Calculations on cubic V3Mn3Fe4Si2C2 (F-43m) with r2SCAN yield a total magnetic moment per atom of 0.8 μB per atom.